Computed values

Task: estimate the RPBE ΔSCF on r²SCAN+rVV10 geometries result for a surface Al atom (bonded to H and 6 Al; 0.3 Å above the adsorbate-free surface's top heavy atom) beside the adsorbed product of the step SiH3* → SiH2* + H* (earlier: SiH4 dissociates at its bond to H) on clean Al(111) surface (at a coverage of 0.91/nm²) (remark: its lab check passed, but had no case like this; the product may have lower forms).
Answer: Al 2p3/2 binding energy (referenced to the Fermi level, calibrated to one measured line) 72.51 eV and Al 2p3/2 binding energy shift relative to the substrate peak -0.13 eV